Computed values

NiPdGe (P4/nmm, No. 129) was studied in r²SCAN, where its maximum phonon wavenumber equals 307 cm^-1, its average phonon wavenumber equals 173 cm^-1, its Debye temperature θD from the average phonon frequency equals 332 K, its widest gap in the phonon density of states equals 0 cm^-1, its zero-point energy equals 32.2 meV/atom and its cv at 298 K equals 0.295 kJ/(kg K).
CrVMoO7 (P-1, No. 2) was studied in r2SCAN+U, where its maximum phonon wavenumber equals 1030 cm^-1, its frequency of the highest longitudinal optical (LO) mode at the Γ point equals 1025 cm^-1, its average phonon wavenumber equals 415 cm^-1, its Debye temperature θD from the average phonon frequency equals 796 K, its widest gap in the phonon density of states equals 151 cm^-1 and its zero-point energy equals 77.2 meV/atom.
Within r²SCAN, BaGeSi3O9 (P-6c2) is found to have a maximum phonon wavenumber of 1150 cm^-1, an average phonon wavenumber of 492 cm^-1, a Debye temperature θD from the average phonon frequency of 944 K, a widest gap in the phonon density of states of 134 cm^-1, a zero-point energy of 91.6 meV/atom and a cv at 298 K of 0.514 kJ/(kg K).
Within r²SCAN, CaGa2O4 (P21/c) is found to have a maximum phonon wavenumber of 786 cm^-1, a frequency of the highest longitudinal optical (LO) mode at the Γ point of 786 cm^-1, an average phonon wavenumber of 360 cm^-1, a Debye temperature θD from the average phonon frequency of 690 K, a widest gap in the phonon density of states of 81 cm^-1 and a zero-point energy of 66.9 meV/atom.
Within r²SCAN, ScVO4 (Cmcm, No. 63) is found to have a maximum phonon wavenumber of 1016 cm^-1, a frequency of the highest longitudinal optical (LO) mode at the Γ point of 1016 cm^-1, an average phonon wavenumber of 405 cm^-1, a Debye temperature θD from the average phonon frequency of 778 K, a widest gap in the phonon density of states of 144 cm^-1 and a zero-point energy of 75.4 meV/atom.
ordered CdTe0.2S0.8 (R3m, No. 160) was studied in r2SCAN+rVV10 (remark: may be too low, without LO-TO splitting), where its maximum phonon wavenumber equals 298 cm^-1.
Within r2SCAN+rVV10, Cs2AgVS4 (Fddd, No. 70) is found to have a maximum phonon wavenumber of 479 cm^-1, a frequency of the highest longitudinal optical (LO) mode at the Γ point of 479 cm^-1, an average phonon wavenumber of 177 cm^-1, a Debye temperature θD from the average phonon frequency of 340 K, a widest gap in the phonon density of states of 109 cm^-1 and a zero-point energy of 33.0 meV/atom.
Within r2SCAN+U, Fe2P2O7 (P21/c, No. 14) is found to have a maximum phonon wavenumber of 1216 cm^-1, a frequency of the highest longitudinal optical (LO) mode at the Γ point of 1207 cm^-1, an average phonon wavenumber of 481 cm^-1, a Debye temperature θD from the average phonon frequency of 923 K, a widest gap in the phonon density of states of 213 cm^-1 and a zero-point energy of 89.5 meV/atom.